Calculated properties

r2SCAN, without spin-orbit coupling, at 300 K run on In₂HgO₄ (Fd3̄m, cubic) finished: density-of-states mass of the electrons = 0.13 mₑ, density-of-states mass of the holes = 22.81 mₑ
r2SCAN+U run on BaY2CoO5 (Pnma) finished: density = 6.06 g/cm³, energy above competing phases = -2 meV/atom
r2SCAN run on InTi₂N MAX phase finished: ratio of the second-greatest to the greatest of the three principal plasma energies = 1, share of sunlight that a flat surface absorbs = 46 %, transmittance of daylight through a film 10 nm thick = 21 %, plasmonic quality −ε1/ε2 at 633 nm = 0.00, reflectance at 633 nm = 53 %, contrast of the reflectance between polarisations at 633 nm = 6 points
Boltzmann equation in r2SCAN run on spinel Al₂CdS₄ finished: share of the lattice thermal conductivity that is tunnelling between modes at 300 K by the Boltzmann equation in r2SCAN = 7.00 %, ratio of the best direction's lattice thermal conductivity to the worst's at 300 K by the Boltzmann equation in r2SCAN = 1.00, lattice thermal conductivity in its worst direction at 300 K by the Boltzmann equation in r2SCAN = 7.33 W/(m K), mean width of the phonons, as a share of their frequency, at 300 K by the Boltzmann equation in r2SCAN = 1.80 %, mean lattice thermal conductivity in r2SCAN at 300 K = 7.3 W/(m K)